CaLaPb6 (Fm-3m) by DFT (r2SCAN) → ρ_calc 9.84 g cm⁻³, decomposition energy (negative if stable) 5 meV/atom, E_coh per atom 3.34 eV atom⁻¹, DOS at the Fermi level 0.63 per eV per atom
Hf5Ir2Cu3AlSn4 (Imm2) by DFT (r2SCAN) → ρ_calc 10.95 g cm⁻³, decomposition energy (negative if stable) 16 meV/atom, E_coh per atom 5.52 eV atom⁻¹
ScHf2ZrC2N2 (P2_1/m) by DFT (r2SCAN) → ρ_calc 9.32 g cm⁻³, decomposition energy (negative if stable) 18 meV/atom, E_coh per atom 7.52 eV atom⁻¹, DOS at the Fermi level 0.15 per eV per atom
VSbO5 (C2/c) by r²SCAN+U+rVV10 → ρ_calc 4.25 g cm⁻³, decomposition energy (negative if stable) -11 meV/atom
MgTe2O5 (P42/nbc) by DFT (r2SCAN) → ρ_calc 5.02 g cm⁻³, decomposition energy (negative if stable) 14 meV/atom, E_coh per atom 4.16 eV atom⁻¹
U4Zr5C9 (C2/m) by DFT (r2SCAN) → ρ_calc 9.88 g cm⁻³, decomposition energy (negative if stable) 12 meV/atom, E_coh per atom 7.28 eV atom⁻¹, DOS at the Fermi level 0.43 per eV per atom
Hf7Ta2HgGa2C6Bi2 (R-3m) by r²SCAN+rVV10 → ρ_calc 12.28 g cm⁻³, decomposition energy (negative if stable) 22 meV/atom, E_coh per atom 6.87 eV atom⁻¹, DOS at the Fermi level 0.30 per eV per atom
LuCo4Si2 (P4_2/mnm) by DFT (r2SCAN) → ρ_calc 8.56 g cm⁻³, decomposition energy (negative if stable) 93 meV/atom, E_coh per atom 5.10 eV atom⁻¹, DOS at the Fermi level 0.72 per eV per atom